First-principles data

[PBEsol (partly with r²SCAN force constants) + T-matrix and Boltzmann transport] 3C-CSi (space group #216), Ti-on-C substitution, charge +2, Ti relaxed off the site, like an interstitial beside a vacancy, no free-carrier scattering, 1e20 defects/cm³ (remark: the same calculation in r2SCAN missed its lab check on dopants that give free carriers; from a small supercell, whose images affect the defect strongly): average phonon-defect scattering rate at 2 THz due to the mass difference only = 0.13 ns⁻¹, average phonon-defect scattering rate at 3 THz due to the mass difference only = 0.82 ns⁻¹, average phonon-defect scattering rate at 4 THz due to the mass difference only = 3.4 ns⁻¹, average phonon-defect scattering rate at 6 THz due to the mass difference only = 42 ns⁻¹, average phonon-defect scattering rate at 8 THz due to the mass difference only = 84 ns⁻¹, average phonon-defect scattering rate at 12 THz due to the mass difference only = 38 ns⁻¹
[r²SCAN + T-matrix and Boltzmann transport] alpha-Al2O3 (space group R-3c), Si on Al's site, charge -1, no free-carrier scattering, 1e20 defects/cm³ (remark: this method missed its lab check on dopants that give free carriers): average phonon-defect scattering rate at 2 THz due to the mass difference only = 0.00012 ns⁻¹, average phonon-defect scattering rate at 3 THz due to the mass difference only = 0.00066 ns⁻¹, average phonon-defect scattering rate at 4 THz due to the mass difference only = 0.0023 ns⁻¹, average phonon-defect scattering rate at 6 THz due to the mass difference only = 0.019 ns⁻¹, average phonon-defect scattering rate at 8 THz due to the mass difference only = 0.12 ns⁻¹, average phonon-defect scattering rate at 12 THz due to the mass difference only = 0.19 ns⁻¹
[HSE06 (partly with r²SCAN force constants) + T-matrix and Boltzmann transport] zincblende AlAs, Si-on-As substitution, charge -1, no free-carrier scattering, 1e20 defects/cm³ (remark: the same calculation in r2SCAN missed its lab check on dopants that give free carriers): average phonon-defect scattering rate at 0.5 THz due to the mass difference only = 0.0060 ns⁻¹, average phonon-defect scattering rate at 1 THz due to the mass difference only = 0.10 ns⁻¹, average phonon-defect scattering rate at 1.5 THz due to the mass difference only = 0.54 ns⁻¹, average phonon-defect scattering rate at 2 THz due to the mass difference only = 2.0 ns⁻¹, average phonon-defect scattering rate at 3 THz due to the mass difference only = 16 ns⁻¹, average phonon-defect scattering rate at 4 THz due to the mass difference only = 45 ns⁻¹
[PBEsol (partly with r²SCAN force constants) + T-matrix and Boltzmann transport] B4 OZn, Fe-on-Zn substitution, charge +1, 5 unpaired electrons, no free-carrier scattering, 1e20 defects/cm³ (remark: the same calculation in r2SCAN missed its lab check on dopants that give free carriers; leaves out scattering by the defect's spin or reorientation): average phonon-defect scattering rate at 1.5 THz due to the mass difference only = 0.022 ns⁻¹, average phonon-defect scattering rate at 2 THz due to the mass difference only = 0.079 ns⁻¹, average phonon-defect scattering rate at 3 THz due to the mass difference only = 1.1 ns⁻¹, average phonon-defect scattering rate at 4 THz due to the mass difference only = 2.0 ns⁻¹